Computed values

CdAlSiN3 in P2_1; PET-MAD-S 1.6 (machine-learned potential); lowest optical phonon at the zone centre (negative if imaginary) 112.0 cm⁻¹
MgLa2InN (magnesium lanthanum indium nitride) in P4/mmm; DFT-PBEsol; lowest optical phonon at the zone centre (negative if imaginary) 59.31 cm⁻¹; resistivity from phonons at 300 K (in the basal plane) 47.51 μΩ cm; resistivity from phonons at 300 K (along c) 46.39 μΩ cm; electron-phonon coupling constant λ 0.304; electrons' mean free path at 300 K 7.526 nm
Ag2AsS3 in Imm2; DFT-PBEsol; lowest optical phonon at the zone centre (negative if imaginary) 38.53 cm⁻¹
Sr2GaGe (strontium gallium germanide) in Amm2; PET-MAD-S 1.6 (machine-learned potential); lowest optical phonon at the zone centre (negative if imaginary) 98.92 cm⁻¹
BaAu2Sn2 in I4/mmm; DFT-PBEsol; lowest optical phonon at the zone centre (negative if imaginary) 44.89 cm⁻¹
intermetallic Ta3WMo2 in P4/mmm; PET-OMat-S (machine-learned potential); lowest optical phonon at the zone centre (negative if imaginary) 66.51 cm⁻¹
Sc2SnSiO7 in Cm; rigid-ion Morse (force field) (remark: doubtful: it relaxed to a cell whose proportions differ from the given one's by over 8%); lowest optical phonon at the zone centre (negative if imaginary) -56.77 cm⁻¹
ordered Mg0.5Hg0.5S in R-3m, under biaxial strain of +1% in the (0001) plane; r²SCAN+D3(BJ); lowest optical phonon at the zone centre (negative if imaginary) 83.35 cm⁻¹; mean electronic relative permittivity 5.358; long-wavelength refractive index (mean over directions) 2.315; birefringence (extraordinary less ordinary index) 0.815
Ba4RhAsBrCl in P2/m, -1% axial strain in the [010] direction; DFT-PBEsol; lowest optical phonon at the zone centre (negative if imaginary) 35.50 cm⁻¹
Cd3Ga3As3SeS2 in Cm; SevenNet-0 (machine-learned potential); lowest optical phonon at the zone centre (negative if imaginary) 45.87 cm⁻¹
intermetallic Ta10AgAu in C2/m; DFT-r2SCAN; lowest optical phonon at the zone centre (negative if imaginary) 17.51 cm⁻¹
Ga3Al2P2Sb3 in R3m, under biaxial strain of +1% in the (0001) plane; HISS; lowest optical phonon at the zone centre (negative if imaginary) 41.26 cm⁻¹